a-SiO₂ with an OH site density of 4.1 sites/nm², reaction O-[C8H11O2Si]* + Ru(EtCp)2 → O-Ru(EtCp)* + [C8H11O2Si]EtCp (Ru(EtCp)2 = bis(ethylcyclopentadienyl)ruthenium) at a full inhibitor layer of trimethoxy(phenyl)silane (bound by SiPh(OMe)3 + H* → SiC8H11O2* + CH4O; 2.1 per nm²), less one molecule per cell,, supercell area 1.45 nm², p_gas = 10 Pa by transition-state theory on HSE06-D3(BJ)//r2SCAN+rVV10 (remark: not checked against measurements; a higher saddle may lie on the way; from a constrained structure, not a true saddle; one patch of a glass that a learned potential made; the reference layer relaxed to a lower form; the slab has a lower form; with estimated vibrations) -> log10 of the first-order rate constant for reaction of the adsorbed species, in s⁻¹, at 250 °C -35.4
amorphous Al2O3 with 7.2 OH per nm², reaction O-[C4H12NSi]* + MoCp2H2 → O-MoH(C5H5)2* + [C4H12NSi]H (MoCp2H2 = bis(cyclopentadienyl)dihydridomolybdenum) at a full inhibitor layer of bis(dimethylamino)dimethylsilane (bound by SiMe2(NMe2)2 + H* → SiC4H12N* + C2H7N; 1.8 per nm²), 1.11 nm² cell, gas at 10 Pa by transition-state theory on ωB97M-V//r2SCAN+rVV10 (remark: not checked against measurements; from a constrained structure, not a true saddle; one patch of a glass that a learned potential made; the slab has a lower form; the true top may be higher; with estimated vibrations) -> log10 of the first-order rate constant for reaction of the adsorbed species, in s⁻¹, at 250 °C -14.0
bare tungsten(110), reaction Ta(NtBu)(NMe2)3 → Ta(NtBu)(NMe2)2* + NMe2* (Ta(NtBu)(NMe2)3 = (tert-butylimido)tris(dimethylamido)tantalum), supercell area 1.13 nm², p_gas = 10 Pa by transition-state theory on optB88-vdW//r2SCAN+rVV10 (remark: r2SCAN+rVV10 missed its lab check on sticking probabilities) -> log10 of the first-order rate constant for reaction of the adsorbed species, in s⁻¹, at 250 °C 10.6
NH₂/NH-terminated amorphous Si₃N₄ (4.3 NH₂/nm², 4.3 NH/nm²), reaction [C2H2N3]* + MoO2Cl2 → Cl* + [C2H2N3]MoO2Cl at a full inhibitor layer of 1,2,4-triazole (bound by triazole + NH2* → C2H2N3* + NH3; 3.4 per nm²), supercell area 1.16 nm², p_gas = 10 Pa by transition-state theory on HSE06-D3(BJ)//r2SCAN+rVV10 (remark: not checked against measurements; an unconfirmed saddle; its edge-sharing tetrahedra may be unusually reactive; one patch of a glass that a learned potential made; the slab has a lower form; with estimated vibrations) -> log10 of the first-order rate constant for reaction of the adsorbed species, in s⁻¹, at 400 °C -0.7
a-HfO₂ with an OH site density of 6.7 sites/nm², reaction O-H* + Hf(MeCp)2Me2 → O-Hf(MeCp)Me2* + MeCpH (Hf(MeCp)2Me2 = dimethylbis(methylcyclopentadienyl)hafnium) at a full inhibitor layer of bis(dimethylamino)dimethylsilane (bound by SiMe2(NMe2)2 + H* → SiC4H12N* + C2H7N; 1.7 per nm²), less one molecule per cell,, supercell area 1.19 nm², p_gas = 10 Pa by transition-state theory on rev-vdW-DF2//r2SCAN+rVV10 (remark: not checked against measurements; an unconfirmed saddle; one patch of a glass that a learned potential made; with estimated vibrations) -> log10 of the first-order rate constant for reaction of the adsorbed species, in s⁻¹, at 250 °C -9.5